1. LaRu2Al2B (No. 123): isotropic Eliashberg theory in r2SCAN superconducting temperature by isotropic Eliashberg theory in r2SCAN 0.0 K
2. beta-TeO3, temperature: 300, bands: hse06, carriers: holes, doping: 19: r2SCAN's bands fitted to HSE06's (with spin-orbit coupling) band gap of the bands used, in HSE06 with spin-orbit coupling 2.94 eV
3. VSbO4 (No. 15): r2SCAN, of the electrons alone, at long wavelengths refractive index 2.335, birefringence 0.435
4. ordered Mg0.5Zn0.5O (No. 141): r2SCAN meta-GGA density 5.31 g/cm³, energy above competing phases 46 meV/atom, cohesive energy 4.47 eV/atom
5. ScAl2Se3Br2 (No. 164): r2SCAN+D4 density 3.84 g/cm³, energy above competing phases 34 meV/atom
6. LiClO2 (No. 12): derived from perturbation theory for the dielectric response (r2SCAN) birefringence within the layers 0.285
7. Cs2O2 (No. 71): HSE06 hybrid DFT static permittivity 8
8. TlHS (No. 36): vdW-DF-cx energy of formation -0.2 eV/atom